Simulation summary

We ran PBE on a (100) slab of GaAl [Aem2] (18.3 Å thick) and found that its electron work function is 4.16 eV.

We ran PBEsol on a (110) slab of Ta$_{2}$WRu [P4/mmm] (11.2 Å thick) and found that its electron work function is 4.75 eV.

We ran PBEsol on a (010) slab of Li$_{2}$Ga [Cmcm] (4.7 Å thick) and found that its electron work function is 3.29 eV.

We ran optB86b-vdW on a (001)-oriented slab of tantalum metal (t ≈ 10 Å, outermost Ta atoms replaced with Ti) and found that its electron work function is 3.47 eV.